Hf2ZrTiO8 (space group C2/m), neutral Hf vacancy, 36-atom cell
functional: PBE
remark: doubtful: the moment doesn't fit the electron count, so bands are partly filled on this k-mesh
net spin magnetic moment per cell: 2.677 Bohr magnetons
maximum local spin moment: 0.451 Bohr magnetons

Ag<sub>2</sub>CdO<sub>4</sub> (space group I4<sub>1</sub>/amd), neutral point defect H<sub>i</sub>, 28-atom cell
functional: SCAN
remark: doubtful: the moment doesn't fit the electron count, so bands are partly filled on this k-mesh
net spin magnetic moment per cell: 0.559 Bohr magnetons
maximum local spin moment: 0.119 Bohr magnetons

GaAlP<sub>2</sub> (space group P3m1), neutral point defect V<sub>P</sub> (site 6 of 6), 36-atom cell
functional: vdW-DF-cx
remark: doubtful
net spin magnetic moment per cell: 0.250 Bohr magnetons
maximum local spin moment: 0.050 Bohr magnetons

Hf<sub>2</sub>SnSiO<sub>8</sub> (space group I-4m2), neutral point defect V<sub>Hf</sub> (4-fold site), 24-atom cell
functional: LDA
net spin magnetic moment per cell: 4 Bohr magnetons
maximum local spin moment: 0.457 Bohr magnetons

soda niter (NaNO<sub>3</sub>), neutral point defect N<sub>i</sub>, 30-atom cell
functional: r2SCAN+D3(BJ)-ATM
net spin magnetic moment per cell: 1 Bohr magnetons
maximum local spin moment: 0.212 Bohr magnetons

FeSbO<sub>4</sub> (space group Cmmm), neutral point defect V<sub>O</sub> (next to 2 Fe and 1 Sb), 24-atom cell
functional: optB88-vdW
net spin magnetic moment per cell: 0.000 Bohr magnetons
maximum local spin moment: 3.914 Bohr magnetons

wurtzite AlP (space group P63mc), neutral Al-on-P antisite, 36-atom cell
functional: PBEsol
remark: doubtful: the moment doesn't fit the electron count, so bands are partly filled on this k-mesh
net spin magnetic moment per cell: 0.500 Bohr magnetons
maximum local spin moment: 0.052 Bohr magnetons

TiPN3 (space group Amm2), neutral N vacancy (next to 1 P), 30-atom cell
functional: PBEsol
remark: doubtful
net spin magnetic moment per cell: 0.312 Bohr magnetons
maximum local spin moment: 0.060 Bohr magnetons

In3GaTe2Se2 (space group P3m1), P substituting for Se (next to 3 Ga), 1 in 8
functional: HSE03
remark: doubtful
net spin magnetic moment per cell: 0.500 Bohr magnetons
maximum local spin moment: 0.094 Bohr magnetons

monoclinic InGaO<sub>3</sub> (space group C2/m), point defect Zn<sub>Ga</sub>, 1 in 6
functional: r2SCAN
net spin magnetic moment per cell: 1 Bohr magnetons
maximum local spin moment: 0.225 Bohr magnetons

Sc<sub>2</sub>Ge<sub>2</sub>S<sub>5</sub>, point defect As<sub>S</sub> (next to 3 Sc) in a sheet, 1 in 20
functional: PBEsol
remark: doubtful: the moment doesn't fit the electron count, so bands are partly filled on this k-mesh
net spin magnetic moment per cell: 0.778 Bohr magnetons
maximum local spin moment: 0.199 Bohr magnetons

Fe2Co4InAl (space group R-3m), Cr substituting for Fe, 25% Cr
functional: PBEsol
net spin magnetic moment per cell: 18.13 Bohr magnetons
maximum local spin moment: 2.743 Bohr magnetons